{"compound": "triclinic ZnAl2Te2Se2", "space_group": "P1", "method": "r2SCAN+rVV10", "one-dimensional rms displacement of Zn atoms at 0 K [Å]": 0.050, "one-dimensional rms displacement of Al atoms at 0 K [Å]": 0.053, "one-dimensional rms displacement of Te atoms at 0 K [Å]": 0.040, "one-dimensional rms displacement of Se atoms at 0 K [Å]": 0.044}
{"compound": "hexagonal HoH3", "method": "HSE", "S (undoped, τ ∝ 1/DOS, 300 K) [μV/K]": 100, "S (undoped, τ ∝ 1/DOS, 600 K) [μV/K]": 69, "S (undoped, τ ∝ 1/DOS, 900 K) [μV/K]": 56}